First-principles data

Q: What does r2SCAN give for the (0001) LiSc7B8O4 surface in P-3m1?
A: The surface energy is 0.90 J/m2.

Q: What does r2SCAN+rVV10 give for the (12-1) surface of SrAs2 in P21/c (remark: may be polar)?
A: The surface energy is 0.71 J/m2.

Q: What does r2SCAN give for the (201) GdMnCu4 surface in Cmmm?
A: The surface energy is 1.53 J/m2.

Task: estimate the r2SCAN result for the (010) BeAl3As3Se surface in Pmn21.
Answer: surface energy 0.46 J/m2

Task: estimate the r2SCAN result for the (111) ScWC surface in F-43m.
Answer: surface energy 2.00 J/m2

Task: estimate the r2SCAN result for the (012) surface of Nb3W in Pmma.
Answer: surface energy 2.84 J/m2

Q: What does r2SCAN+rVV10 give for the (10-11) Po3Te2 surface in R-3m?
A: The surface energy is 0.34 J/m2.

Q: What does PBEsol give for the (10-12) Li5MgHf18N24 surface in P-3m1?
A: The surface energy is 1.54 J/m2.

Q: What does r2SCAN give for the (010) Rb2Zn5Sb4 surface in Cmcm?
A: The surface energy is 0.36 J/m2.

Task: estimate the r2SCAN+rVV10 result for the (10-12) LiMg6CoTa4O18 surface in P3 (spin polarisation off) (remark: may be polar).
Answer: surface energy 1.73 J/m2

Task: estimate the r2SCAN result for the (010) Lu2SnS5 surface in Imm2 (remark: may be polar).
Answer: surface energy 1.15 J/m2

Q: What does r2SCAN give for the (010) GeSb3O6 surface in P21?
A: The surface energy is 0.20 J/m2.

Task: estimate the r2SCAN result for the (110) Sc8Co7Rh surface in Pm-3m.
Answer: surface energy 1.94 J/m2

Q: What does r2SCAN give for the (321) La4Si3 surface in I-43d?
A: The surface energy is 1.00 J/m2.

Q: What does r2SCAN give for the (100) Lu3S4 surface in Cmmm?
A: The surface energy is 0.68 J/m2.

Q: What does r2SCAN+rVV10 give for the (111) Ga8Te7Se5 surface in Pm?
A: The surface energy is 0.49 J/m2.

Task: estimate the r2SCAN result for the (10-11) GeSi9C10 surface in P3m1 (remark: may be polar).
Answer: surface energy 3.67 J/m2

Q: What does r2SCAN+rVV10 give for the (331) surface of CsTlBr3 in Fm-3m?
A: The surface energy is 0.22 J/m2.

Q: What does r2SCAN give for the (20-25) W3N surface in R-3c?
A: The surface energy is 2.83 J/m2.

Task: estimate the r2SCAN+rVV10 result for the (11-2) surface of KBaCu2Sb2 in P21/c.
Answer: surface energy 0.70 J/m2

Q: What does r2SCAN give for the (110) surface of ThHf2O6 in C2/m?
A: The surface energy is 1.09 J/m2.

Q: What does r2SCAN give for the (11-1) Tl3In3Se2S4 surface in C2/m?
A: The surface energy is 0.29 J/m2.

Task: estimate the r2SCAN+rVV10 result for the (010) Bi2OI4 surface in P-1.
Answer: surface energy 0.17 J/m2

Q: What does r2SCAN give for the (11-20) surface of TiV2Mo6 in P-31m?
A: The surface energy is 3.11 J/m2.

Q: What does r2SCAN+rVV10 give for the (001) Bi2O3 surface in C2/c?
A: The surface energy is 0.33 J/m2.

Q: What does r2SCAN give for the (110) Sc5GeTe4 surface in I4/m?
A: The surface energy is 0.54 J/m2.

Task: estimate the r2SCAN result for the (100) Ba8HfTi7O24 surface in I4mm.
Answer: surface energy 1.14 J/m2

Task: estimate the r2SCAN result for the (110) ZrSnO4 surface in Pmmm.
Answer: surface energy 1.38 J/m2

Task: estimate the r2SCAN result for the (101) Na4Au2O surface in P4/nmm.
Answer: surface energy 0.37 J/m2

Task: estimate the r2SCAN+rVV10 result for the (101) K2MnV2O7 surface in P-421m.
Answer: surface energy 0.55 J/m2

Task: estimate the r2SCAN result for the (001) AgCu2VSe4 surface in P-42m (remark: may be polar).
Answer: surface energy 0.50 J/m2

Q: What does r2SCAN+rVV10 give for the (11-20) LaSb3Te6 surface in R3m?
A: The surface energy is 0.54 J/m2.